Simulation summary

rev-vdW-DF2 predicts that a neutral vacant Mo site (next to 6 Te and 2 W) in monoclinic ordered W0.5Mo0.5Se0.25Te1.75 (No. 6) (24-atom cell, from the pure elements) (remark: doubtful: it includes the strain energy of another functional's geometry) has an E_form of 1.78 eV. DFT (PBEsol) gives cubic Sn2Ir (No. 225) a formation energy per atom of -0.31 eV atom⁻¹. HSE06@PBE predicts that monoclinic ordered Hf0.5Zr0.5S2 (No. 12) has a calculated bandgap of 1.66 eV. DFT (PBEsol) gives an Au substitutional on Li in tetragonal Zn3CdPt3Li (No. 115) (1 in 4) a substitution energy E_sub of 1.20 eV. DFT (PBE) gives the trigonal ordered In0.5Ga0.25Al0.25P(11-20) surface (No. 156) (6.1 Å film) a calculated minimum direct band gap of 1.212 eV. vdW-DF2 gives triclinic ordered Cs0.5K0.5TlO (No. 2) an atomic volume of 29.5 Å3/atom. DFT (PBE) predicts that neutral interstitial Li in trigonal InAs (indium arsenide) (No. 156) (36-atom cell, from the pure elements) (remark: doubtful) has an E_form of -0.28 eV. PW91 predicts that a neutral S interstitial in trigonal ordered Mg0.5Cd0.5S (No. 156) (36-atom cell, from the pure elements) (remark: doubtful: it includes the strain energy of another functional's geometry) has an E_form of 1.94 eV. DFT (PBEsol) predicts that neutral antisite Cu on the P sublattice in tetragonal Cu2LiP2 (No. 139) (25-atom cell, from the pure elements) (remark: doubtful: it includes the strain energy of another functional's geometry) has an E_form of 1.39 eV. EAM (force field) predicts that the hexagonal AuMg3(0001) surface (No. 194) (12.9 Å film) has a surface energy of 0.36 J/m^2. r2SCAN meta-GGA gives an Ag substitutional on Mg in trigonal Mg2SrSb2 (No. 164) (1 in 12) a substitution energy E_sub of 1.61 eV. PBE0 predicts that a neutral Ti-on-Hf antisite (site 1 of 3) in Hf4Ti2SiGeO16 (P-4m2) (24-atom cell) has a calculated maximum gap around the Fermi energy of 4.783 eV and a calculated energy separation between the highest filled and lowest empty states of 4.783 eV.